formula; symmetry; case; method; remark; result
ThZn₄; #139; (100) facet, 8.4 Å film; PBEsol; -; work function 4.0 eV
PtSe₂; #166; two-dimensional crystal, 5 layers; v2-sregTM; -; calculated smallest direct gap 0.836 eV
Ag₃Cu₄; #1; neutral vacant silver site (Vac_Ag) (next to 5 Ag and 7 Cu), 35-atom cell; HSE03; -; density of states within about 0.4 eV of the Fermi level 0.243 states/eV per atom
Hf₂Ti₃C₄; #12; carbon-site oxygen (O_C) (next to 1 Hf and 5 Ti), 1 in 12; r²SCAN; -; "lattice constant a 10.31 Å; lattice constant b 3.145 Å; lattice constant c 7.684 Å; mean distance from the doped site to its 6 nearest neighbours 2.224 Å; change in volume per atom -0.584 %"
Ag₅Sn; #65; -; LDA; -; density of states within about 0.2 eV of the Fermi level 0.296 states/eV per atom
Hf2SSe3; -; neutral Se vacancy (site 2 of 3) in a sheet, 36-atom cell, from the pure elements; PET-OMat-S+D3(BJ) (machine-learned potential); -; defect formation energy 3.0 eV
PbMn₂Br₆; -; bromine-site tellurium (Te_Br) (next to 3 Mn) in a sheet, 1 in 18; r²SCAN; doubtful: the k-mesh, or the interpolation on it, may be too coarse; calculated gap between filled and empty levels 0.000 eV
delafossite SmCuO₂; -; (112̄0) facet, 3.6 Å film; PBEsol+SOC; -; net moment 1.2 μB/atom